LAK on r²SCAN geometries predicts that an O atom (bonded to 1 In, 1 Ga and 1 Zn at 1.82 to 2.05 Å) in reduced-density amorphous InGaZnO<sub>4</sub> (ρ = 5.24 g cm⁻³) (defect-free, quenched sample 8) (remark: such values missed their lab check; a learned potential made the glass) has a ¹⁷O quadrupolar coupling constant C_Q of 5.39 MHz.